According to HSE06, CsBiF<sub>4</sub> [P6<sub>3</sub>/mmc, no. 194] has a computed bandgap energy of 6.26 eV.